DFT results

Task: estimate the DFT-r2SCAN result for the oxygen vacancy after addition of 2 H in the near-interface region of Al₂O₃ (amorphous) on In₂O₃(001) (bixbyite) (0.1 Å deep in a-Al₂O₃, measured from interface 1) (remark: one site in one model; one charge is only metastable; the passivant doesn't stay bonded at the defect; its depth differs with its charge; the same calculation in HSE06 missed its lab check).
Answer: ε(+2/+1) − E_VBM of bixbyite In₂O₃ 5.19 eV and ε(+2/0) − E_VBM of bixbyite In₂O₃ 2.82 eV